## polar orthorhombic (Pca21) HfO2 with Ba on 6.25% of the cation sites and W on 6.25% of the cation sites, stress-free, one quasi-random Hf28Ba2W2O64 cell
HSE results
remark: not checked against measurements
mean electronic dielectric constant: 4.45